Simulation summary

1. LaScO3/LaAlxLu1−xO3 (x = 0.25) heterostructure, coherently strained to (001)-oriented BaSnO3: a dielectric-dependent hybrid + SOC valence band offset Ev(LaScO3) − Ev(LaAl0.25Lu0.75O3) -0.378 eV, computed Eg(LaScO3) 6.04 eV, computed Eg(LaAl0.25Lu0.75O3) 6.32 eV
2. β-(AlxGa1−x)2O3 (x = 0.125)/β-Al0.5In0.25Ga1.25O3 heterostructure, coherently strained to (−201)-oriented β-Al0.25Ga1.75O3: a dielectric-dependent hybrid + SOC (remark: this method failed a lab check: barrier for holes) valence band offset Ev(β-Al0.25Ga1.75O3) − Ev(β-Al0.5In0.25Ga1.25O3) -0.159 eV
3. LaScO3/KNbO3 heterostructure, coherently strained to (001)-oriented GdScO3: a dielectric-dependent hybrid + SOC valence band offset Ev(LaScO3) − Ev(KNbO3) -0.00293 eV, computed Eg(LaScO3) 6.21 eV, computed Eg(KNbO3) 2.93 eV
4. β-Al0.5In0.25Ga1.25O3/β-Ga2O3 heterostructure, coherently strained to (010)-oriented β-Al0.25In0.25Ga1.5O3: a dielectric-dependent hybrid + SOC (remark: this method failed a lab check: barrier for holes) valence band offset Ev(β-Al0.5In0.25Ga1.25O3) − Ev(β-Ga2O3) 0.0636 eV
5. LaInxY1−xO3 (x = 0.5)/BaZrO3 heterostructure, coherently strained to (001)-oriented LaSc0.75Lu0.25O3: a dielectric-dependent hybrid + SOC valence band offset Ev(LaIn0.5Y0.5O3) − Ev(BaZrO3) 0.605 eV, computed Eg(LaIn0.5Y0.5O3) 6.27 eV, computed Eg(BaZrO3) 5.31 eV
6. Al0.625Ga0.375As0.9375Sb0.0625/Ge heterostructure, coherently strained to (110)-oriented Ge: HSE06 + SOC valence band offset Ev(Al0.625Ga0.375As0.9375Sb0.0625) − Ev(Ge) -0.858 eV, computed Eg(Al0.625Ga0.375As0.9375Sb0.0625) 1.76 eV, computed Eg(Ge) 0.716 eV
7. β-(AlxGa1−x)2O3 (x = 0.125)/β-(AlxGa1−x)2O3 (x = 0.75) heterostructure, coherently strained to (010)-oriented β-Al0.25Ga1.75O3: a dielectric-dependent hybrid + SOC (remark: this method failed a lab check: barrier for holes) valence band offset Ev(β-Al0.25Ga1.75O3) − Ev(β-Al1.5Ga0.5O3) 0.178 eV
8. In0.1875Al0.125Ga0.6875N/AlxGa1−xN (x = 0.5) heterostructure, coherently strained to (0001)-oriented GaN: HSE06 + SOC (remark: this method failed a lab check: barrier for holes) valence band offset Ev(In0.1875Al0.125Ga0.6875N) − Ev(Al0.5Ga0.5N) 0.436 eV
9. β-Al1.5In0.25Ga0.25O3/β-(AlxGa1−x)2O3 (x = 0.375) heterostructure, coherently strained to (001)-oriented β-Al1.5In0.25Ga0.25O3: a dielectric-dependent hybrid + SOC (remark: this method failed a lab check: barrier for holes) valence band offset Ev(β-Al1.5In0.25Ga0.25O3) − Ev(β-Al0.75Ga1.25O3) -0.186 eV
10. AlxGa1−xN (x = 0.1875)/InxGa1−xN (x = 0.0625) heterostructure, coherently strained to (0001)-oriented GaN: HSE06 + SOC (remark: this method failed a lab check: barrier for holes) valence band offset Ev(Al0.1875Ga0.8125N) − Ev(In0.0625Ga0.9375N) -0.224 eV
11. Mg0.0625Cd0.0625Zn0.875O/ZnO heterostructure, coherently strained to (0001)-oriented ZnO: HSE06 + SOC (remark: this method failed a lab check: barrier for holes) valence band offset Ev(Mg0.0625Cd0.0625Zn0.875O) − Ev(ZnO) -0.0206 eV
12. ZnO/Mg0.375Cd0.0625Zn0.5625O on ZnO(10−10): HSE06 + SOC (remark: this method failed a lab check: barrier for holes) valence band offset Ev(ZnO) − Ev(Mg0.375Cd0.0625Zn0.5625O) 0.310 eV